1. MgSiSe3 (Cm), at 1.5 GPa: rVV10 V/N 24.1 Å3/atom